Calculations on Sc2AsTe [R-3m] with PBEsol yield a DOS within ~0.2 eV of E$_F$ of 0.449 states/eV per atom and an average Fermi velocity of 4.857 10⁵ m/s.
With OFR2, we obtain for the (110) facet of AlZnRhIr [F$\bar{4}$3m, cubic] (4.2 Å film) a DOS within ~0.2 eV of E$_F$ of 0.857 states/eV per atom.
Calculations on Bi$_4$SnSc$_5$ [I4/m, tetragonal] with r2SCAN yield a DOS within ~0.2 eV of E$_F$ of 0.277 states/eV per atom.
Calculations on a (110) film of Ta2WCu (about 9 Å thick) with r2SCAN yield a DOS within ~0.2 eV of E$_F$ of 0.774 states/eV per atom.
With r2SCAN+SOC, we obtain for the (100) facet of AlAg$_3$La [I4mm, tetragonal] (6.4 Å film) (remark: doubtful) a DOS within ~0.2 eV of E$_F$ of 0.702 states/eV per atom.
Calculations on the (110) facet of Ni$_4$Fe$_3$Mn$_3$ [P4/mmm, tetragonal] (6.9 Å film) with PBEsol yield a DOS within ~0.2 eV of E$_F$ of 1.260 states/eV per atom, a spin polarization around the Fermi energy of -22.62 % and a maximum local spin moment of 3.854 μ_B.
With PBEsol, we obtain for the (10-10) surface of ScZnIn [P-62m] (13.1 Å film) a DOS within ~0.2 eV of E$_F$ of 0.742 states/eV per atom.
With r2SCAN, we obtain for the (110) surface of MnCo2Al [Fm-3m] (4.0 Å film) a DOS within ~0.2 eV of E$_F$ of 0.498 states/eV per atom, a spin polarization around the Fermi energy of -4.09 % and a maximum local spin moment of 3.542 μ_B.